Simulation summary

PBEsol run on Mg₄S₂SeTe (space group P3m1, no. 156), (0001)-plane biaxial strain: -1% finished: lattice constant a = 4.164 Å, lattice constant c = 13.64 Å, density = 2.984 g/cm³, mean distance to the nearest neighbour = 2.510 Å, shortest distance from Mg to its first shell of neighbours = 2.441 Å, longest distance from Mg to its first shell of neighbours = 2.791 Å
PET-OMat-S (machine-learned potential) run on AlAsGa₄P₄ (space group Imm2, no. 44) finished: formation energy = -0.4 eV/atom